- scandium gallium nitride ScGa7N8 in Cm: r²SCAN volume 11.7 Å³ per atom
- lithium titanium oxide LiTi3O6 in Cm, (20-1) face: r²SCAN surface energy 0.94 J/m²
- potassium palladium arsenide K2PdAs2 in Cmcm, temperature: 300: HSE06 lattice thermal conductivity in its best direction at 300 K by the Boltzmann equation in HSE06 0.84 W/(m K), mean lattice thermal conductivity with one isotope of each element at 300 K by the Boltzmann equation in HSE06 0.69 W/(m K), share of the heat-carrying phonons' scattering that is by four-phonon collisions at 300 K by the Boltzmann equation in HSE06 14.5 %, free path beyond which half of the heat is carried at 300 K by the Boltzmann equation in HSE06 11.1 nm, lattice thermal conductivity along a at 300 K by the Boltzmann equation in HSE06 0.61 W/(m K), lattice thermal conductivity along b at 300 K by the Boltzmann equation in HSE06 0.63 W/(m K)
- Mg2N3P in Cmc21: r²SCAN lattice thermal conductivity along a at 300 K by the Boltzmann equation in r2SCAN 22.69 W/(m K), lattice thermal conductivity along b at 300 K by the Boltzmann equation in r2SCAN 29.11 W/(m K), lattice thermal conductivity along c at 300 K by the Boltzmann equation in r2SCAN 32.26 W/(m K), free path beyond which half of the heat is carried at 300 K by the Boltzmann equation in r2SCAN 105.6 nm, mean lattice thermal conductivity with one isotope of each element at 300 K by the Boltzmann equation in r2SCAN 28.73 W/(m K), share of the heat-carrying phonons' scattering that is by four-phonon collisions at 300 K by the Boltzmann equation in r2SCAN 5.3 %